Formula & System & Theory & Remark & Energy change from the stoichiometric interface, relative to H$_2$ at 0 K, uncorrected [eV per H added] \\
\hline
ferroelectric orthorhombic (Pca2_1) Hf$_{0.5}$Zr$_{0.5}$O$_2$(111) sandwiched between short-circuited Ir(111) electrodes & 6 cation planes thick, ordered alloy, fcc Ir strained to fit the film, abrupt single-domain model, polarization counted from cubic fluorite, with 1/2 H added for each outermost cation at its top interface, polarized toward the top interface & PBEsol with a finer k-mesh on r2SCAN+rVV10 geometries & not checked against measurements; includes any change in the interface's reconstruction & -0.39 \\
ferroelectric orthorhombic (Pca2_1) Hf$_{0.5}$Zr$_{0.5}$O$_2$(111) sandwiched between short-circuited Rh(111) electrodes & 6 cation planes thick, ordered alloy, fcc Rh strained to fit the film, abrupt single-domain model, polarization counted from cubic fluorite, with 1/2 H added for each outermost cation at its top interface, polarized away from the top interface & r2SCAN+rVV10 & not checked against measurements; includes any change in the interface's reconstruction & -0.25 \\